Crystal; Symmetry; Case; Method; Remark; Result
ZnCa2O3; P-6m2; -; PBE0@PBE; -; calculated direct band gap 4.008 eV
WTiK2O6; R3m; -; LDA+U; -; hole effective mass (harmonic mean over directions) 1.474 m0
Ni5Co3B4; Amm2; -3% equibiaxial strain in (001), other strain components zero; DFT-PBE; -; "⟨d_NN⟩ 2.039 Å; maximum distance from B to its first-shell neighbors 2.179 Å"
WHfO5; I4mm; -; DFT-PBE; -; "cell length a 5.331 Å; lattice parameter c 9.687 Å; theoretical density 5.335 g/cc; ⟨d_NN⟩ 1.880 Å; shortest O–neighbor distance in the first coordination shell 1.827 Å; maximum distance from O to its first-shell neighbors 2.028 Å"
AlTiPr2O6; R-3; uniaxial strain ∥ [0001]: +1%, transverse dimensions constant; SevenNet-l3i5 (machine-learned potential); -; "energy relative to the unstrained structure 0.923 meV atom⁻¹; uniaxial stress (tension positive) 2.514 GPa"
RbLuPI; R3m; at 4 GPa; DFT-r2SCAN; doubtful; hole effective mass (harmonic mean over directions) 0.984 m0
WMoP2Br2; P-6m2; at 2 GPa; PBE+D3(BJ); -; calculated band gap E_g 0.0 eV
Ga4InAsSb4; R3m; +1% (0001) biaxial strain; DFT-PBEsol; -; "density of states within about 0.2 eV of the Fermi energy 0.054 states/eV per atom; energy relative to the unstrained structure 1.733 meV atom⁻¹; average in-plane stress (tensile positive) 1.043 GPa"